Simulation summary

Task: estimate the G0W0 with spin-orbit coupling result for AlGa2Ge3As3O18 in P312, no. 149.
Answer: computed band gap 4.9 eV

Task: estimate the r2SCAN meta-GGA result for Zr14Mg6Sc10Ba2SiC19 in P-3m1, no. 164.
Answer: computed band gap 0.0 eV

Task: estimate the DD-RSH-CAM with spin-orbit coupling result for ZnLaAsTe in P3m1, no. 156.
Answer: computed band gap 0.8 eV

Task: estimate the HSE06 hybrid DFT result for RbTaTeO6 in P-31c.
Answer: computed band gap 4.1 eV

Task: estimate the r2SCAN meta-GGA result for Fe9Sn5 in P-6m2.
Answer: computed band gap 0.0 eV

Q: What does HSE06 hybrid DFT give for GaSeI in R3m, no. 160?
A: The computed band gap is 0.9 eV.

Task: estimate the HSE06 hybrid DFT result for LaLiRb2H6 in Fm-3m, no. 225.
Answer: computed band gap 2.8 eV

Q: What does HSE06 hybrid DFT give for BaC2 in P3121, no. 152?
A: The computed band gap is 3.6 eV.

Q: What does HSE06 hybrid DFT give for AcBa4AsS4 in I4/m, no. 87?
A: The computed band gap is 1.4 eV.

Task: estimate the HSE06 hybrid DFT result for BiCa2I in R-3m, no. 166.
Answer: computed band gap 1.6 eV

Task: estimate the r²SCAN0 result for Mg8TeO32S7 in Cmm2, no. 35.
Answer: computed band gap 6.8 eV

Q: What does HSE06 hybrid DFT give for MnSrSiO5 in C2/c, no. 15?
A: The computed band gap is 3.0 eV.

Q: What does HSE06 hybrid DFT give for rutile TiO2?
A: The computed band gap is 3.4 eV.
As measured, it has a band gap of 3.0 eV (rutile).

Task: estimate the HSE06 hybrid DFT result for PrCsTe2 in R-3m, no. 166 (remark: 4f levels left out).
Answer: computed band gap 1.9 eV

Q: What does HSE06 hybrid DFT give for Y3As5O12 in I-43m, no. 217?
A: The computed band gap is 4.6 eV.

Task: estimate the G0W0 with spin-orbit coupling result for HgAg2GeTe2S2 in C2, no. 5.
Answer: computed band gap 0.7 eV

Task: estimate the HSE06 hybrid DFT result for WF6 in Pnma.
Answer: computed band gap 7.0 eV

Task: estimate the HSE06 hybrid DFT result for AgHg2GaSe4 in I-4.
Answer: computed band gap 0.5 eV

Task: estimate the G0W0 with spin-orbit coupling result for wurtzite AgI.
Answer: computed band gap 2.6 eV
When it is measured, the band gap is 2.8 eV (wurtzite, 300 K).

Q: What does HSE06 hybrid DFT give for AuSc15Ge8Se32 in C2/m?
A: The computed band gap is 0.3 eV.

Task: estimate the HSE06 hybrid DFT result for SiS2 in C2/c, no. 15.
Answer: computed band gap 4.2 eV

Task: estimate the r²SCAN+rVV10 result for Nb7LaS16 in Pmma, no. 51.
Answer: computed band gap 0.0 eV

Q: What does HSE06 with spin-orbit coupling give for Bi2Sr3O in Cmcm, no. 63?
A: The computed band gap is 0.0 eV.

Task: estimate the HSE06 hybrid DFT result for Ga2SbAs in Pna21.
Answer: computed band gap 1.1 eV
In the lab, GaAs0.5Sb0.5 (alloy, F-43m) shows a band gap of 0.81 eV.